Computed values

According to PBEsol, EuGe3SiSr (Imm2) has an average distance between Si and its 3 nearest neighbours of 2.408 Å. According to PBEsol, C5Si3Ta3 (Cm) has an average distance between Si and its 3 nearest neighbours of 1.903 Å.